- bare GaN (101̄0) substrate, surface Ga atom (bonded to 3 N, and to Cl of the adsorbate; 0.1 Å below the adsorbate-free surface's top heavy atom; Ga-N 1.88 to 1.97 Å, Ga-adsorbate Cl 2.52 Å) beside intact adsorbed Si2Cl6, adsorbed at an areal density of 1.01/nm²: r2SCAN on r2SCAN+rVV10 geometries (remark: partly dissociated, with a bond stretched by over 18%; at best metastable, as a reacted form is lower) Bader atomic charge q(Ga) in the electronic ground state 1.59 e, Bader charge on core-ionised Ga, counting the hole's positive charge 1.86 e